{"compound": "the second intermediate in the aqueous oxidation of the Ge-Si bond of Ge(SiH3)(OH)2-SiH3 (a cluster model of SiGe) by HO2⁻", "system": "2 further explicit waters, etchant at 1 mol/L, multistep oxidation; at this point: with the bond whole", "method": "B3LYP-D4/C-PCM", "germanium–silicon separation along the bond to the leaving group [Å]": 2.692}
{"compound": "gaseous Ge(SiCl3)Cl3", "system": "name: trichloro(trichlorosilyl)germane", "method": "ωB97X-D3(BJ)", "Ge–Si interatomic distance [Å]": 2.356, "Ge–Cl distance (center to ligand) [Å]": 2.125, "Cl–Ge–Cl angle [°]": 108, "Cl–Ge–Si angle [°]": 111}